Computed values

[hybrid DFT (HSE06)] Hf3Au2CuAl3 [P31m]: density of states within about 0.4 eV of the Fermi level = 0.301 states/eV per atom
[optPBE-vdW] Cu7Zn2 [P-62m, no. 189], neutral zinc-on-copper antisite defect (13-fold site), 27-atom supercell: density of states within about 0.4 eV of the Fermi level = 0.287 states/eV per atom
[DFT (r2SCAN)] SrMg6In6 [C2/m, no. 12], neutral indium-on-magnesium antisite defect (site 2 of 2), 26-atom supercell: density of states within about 0.4 eV of the Fermi level = 0.350 states/eV per atom
[optB88-vdW] Zr2WTiTe8 [P-1, no. 2]: density of states within about 0.4 eV of the Fermi level = 0.566 states/eV per atom
[DFT (r2SCAN)] ordered CaGa3Si0.5Ge0.5 [Amm2, no. 38]: density of states within about 0.4 eV of the Fermi level = 0.246 states/eV per atom
[HSEsol] LaIr2B2N [I4/mmm, no. 139], substitutional rhodium impurity at the iridium site, 1 in every 10 substituted: density of states within about 0.4 eV of the Fermi level = 0.114 states/eV per atom
[DFT (PBEsol)] NbPd3Zn2 [P4/mmm, no. 123]: density of states within about 0.4 eV of the Fermi level = 0.410 states/eV per atom
[DFT (PBEsol)] Ti3Cu2Al [P4/mmm], Co substituting for Cu, 1 in 8: density of states within about 0.4 eV of the Fermi level = 1.047 states/eV per atom, spin polarisation near the Fermi level = 1.65 %, largest spin moment on one atom = 0.656 μB
[r²SCAN+SOC] TiNbWN3 [P-6, no. 174], neutral nitrogen vacancy, 36-atom supercell: density of states within about 0.4 eV of the Fermi level = 0.190 states/eV per atom
[DFT (r2SCAN)] fcc palladium, rhenium on a lattice site, 12.5% Re-doped: density of states within about 0.4 eV of the Fermi level = 1.167 states/eV per atom, spin polarisation near the Fermi level = 6.06 %, largest spin moment on one atom = 1.261 μB
[MGGAC] Pd2AuZn6 [P-62m, no. 189], neutral palladium vacancy, 27-atom supercell: density of states within about 0.4 eV of the Fermi level = 0.314 states/eV per atom
[r²SCAN+SOC] PdTe4 [Pmna, no. 53], substitutional phosphorus impurity at the tellurium site (4-fold site), 1 in every 32 substituted: density of states within about 0.4 eV of the Fermi level = 0.480 states/eV per atom
[hybrid DFT (HSE06)] Hf3Fe4In [C2/m, no. 12]: density of states within about 0.4 eV of the Fermi level = 0.460 states/eV per atom
[DFT (LDA)] YZn2Al2 [I4/mmm, no. 139], neutral yttrium-on-aluminum antisite defect, 25-atom supercell: density of states within about 0.4 eV of the Fermi level = 0.376 states/eV per atom
[DFT (r2SCAN)] Ba5Ge2Bi [I4/mcm, no. 140], neutral native barium interstitial, 32-atom supercell: density of states within about 0.4 eV of the Fermi level = 0.643 states/eV per atom
[DFT (r2SCAN)] In2Se [P63/mmc], Pb substituting for In, 1 in 16: density of states within about 0.4 eV of the Fermi level = 0.350 states/eV per atom